Computed values

| crystal | space group | system | theory | remark | surface energy per unit area [J/m²] |
|---|---|---|---|---|---|
| Pb3C2Ge | P3m1 | (11-20) surface, 6.0 Å film | r2SCAN meta-GGA | doubtful: it includes the strain energy of another functional's geometry | -0.16 |